rev-vdW-DF2 predicts that the *NH2 + *O → *NH + *OH step over N-terminated ε-phase TaN(10-11) (remark: this method missed its lab check; the barrier may be too low, as DFT didn't follow the whole path; a much lower path may exist) has an activation barrier with respect to the separately adsorbed reactants of 1.39 eV.
LAK ΔSCF on r2SCAN geometries gives an O atom (of a hydroxyl; neighbours Ga at 1.84 Å (which has 4 O), In at 2.21 Å (6 O); H at 0.966 Å; 0.97 Å from the defect) at interstitial H (charge -1; as a hydroxyl; nearest metals Ga at 2.3 Å, In at 2.7 Å, In at 2.7 Å, Zn at 3.1 Å and In at 3.2 Å) in a-In–Ga–Zn–O with cation ratio In:Ga:Zn = 3:1:2 (remark: a learned potential made the glass; metals trap two of the electrons, and in HSE06 such forms are almost never as stable as charge +1; includes a lasting rearrangement of the glass; without the cell's charged background, about 0.2 eV higher per unit of positive charge) an O 1s core-level shift (CLS) from the mean O binding energy in the pristine film of 1.43 eV.